DFT results

We ran PBE on LaAgTa2O7 (I-4m2) and found that its cell parameter a is 3.919 Å, its cell length c is 21.71 Å, its crystallographic density Dx is 7.176 g cm⁻³, its average distance from each atom to its closest neighbor is 2.054 Å, its shortest O nearest-neighbour distance is 1.811 Å and its distance from oxygen to the furthest atom in its first coordination sphere is 2.266 Å.

We ran PBE+D3(BJ) on VSnSe4 (P3m1) and found that its cell parameter a is 3.643 Å, its cell length c is 11.81 Å, its crystallographic density Dx is 5.942 g cm⁻³ and its average distance from each atom to its closest neighbor is 2.610 Å.

We ran PBEsol on In7N2P3As2 (Cm) and found that its cell parameter a is 13.27 Å, its b-axis length is 4.016 Å, its cell length c is 11.94 Å, its crystallographic density Dx is 5.629 g cm⁻³, its average distance from each atom to its closest neighbor is 2.386 Å and its cell angle beta (conventional cell) is 94.94 °.

We ran PBE on ScGaP2 (P3m1) (at 6 gigapascals) and found that its cell parameter a is 3.903 Å, its cell length c is 6.640 Å, its crystallographic density Dx is 3.349 g cm⁻³, its average distance from each atom to its closest neighbor is 2.379 Å and its ⟨dNN⟩ (Sc site, 4-fold coordination) is 2.488 Å.

We ran PBE on Ca3Cu7NiSn4 (P63mc) and found that its cell parameter a is 9.159 Å and its cell length c is 7.681 Å.

When In3Ga3Al2N8 (P3m1) is calculated with PBE, the cell parameter a is 3.323 Å, the cell length c is 21.82 Å, the crystallographic density Dx is 5.728 g cm⁻³ and the average distance from each atom to its closest neighbor is 1.985 Å.

When copper dialuminide (CuAl2) (I4/mmm) (-1.2% equibiaxial strain in (001)) is calculated with r2SCAN, the cell parameter a is 2.712 Å, the cell length c is 11.40 Å, the crystallographic density Dx is 4.657 g cm⁻³, the average distance from each atom to its closest neighbor is 2.610 Å, the shortest Al nearest-neighbour distance is 2.610 Å and the distance from aluminum to the furthest atom in its first coordination sphere is 2.886 Å. Measurements on unstrained CuAl2 (θ', I4/mmm) find a = 4.04, c = 5.8 Å. Measurements on unstrained CuAl2 (θ, I4/mcm) find a density of 4.36 g/cm³.

We ran r2SCAN on ZrTiSi4 (C2/m) (-0.5% biaxial strain in the (010) plane) and found that its cell parameter a is 14.19 Å, its b-axis length is 3.628 Å, its cell length c is 7.195 Å, its crystallographic density Dx is 4.510 g cm⁻³, its average distance from each atom to its closest neighbor is 2.511 Å and its shortest Si nearest-neighbour distance is 2.330 Å.

When ideal β-cristobalite germanium dioxide is calculated with r2SCAN, the cell parameter a is 7.929 Å, the crystallographic density Dx is 2.788 g cm⁻³, the average distance from each atom to its closest neighbor is 1.717 Å and the minimum pair distance r_min around Ge sites is 1.717 Å. In the lab, GeO2 (amorphous) shows a density of 3.629 g/cm³.

When TiTaC (Imma) (+2.25% biaxial strain in the (001) plane) is calculated with PBEsol, the cell parameter a is 6.275 Å, the b-axis length is 6.316 Å, the cell length c is 8.023 Å, the crystallographic density Dx is 10.06 g cm⁻³, the average distance from each atom to its closest neighbor is 2.099 Å and the shortest Ti nearest-neighbour distance is 2.096 Å.

We ran PBEsol on ordered Ga0.5Al1.5O3 (R3) and found that its cell parameter a is 4.832 Å, its cell length c is 13.12 Å, its crystallographic density Dx is 4.631 g cm⁻³, its average distance from each atom to its closest neighbor is 1.873 Å, its shortest O nearest-neighbour distance is 1.867 Å and its distance from oxygen to the furthest atom in its first coordination sphere is 2.094 Å.

We ran PBEsol on Mn3PtN (R-3m) (at 8 GPa) and found that its cell parameter a is 5.260 Å, its cell length c is 6.505 Å, its crystallographic density Dx is 11.95 g cm⁻³, its average distance from each atom to its closest neighbor is 2.019 Å, its shortest N nearest-neighbour distance is 1.866 Å and its distance from nitrogen to the furthest atom in its first coordination sphere is 1.866 Å.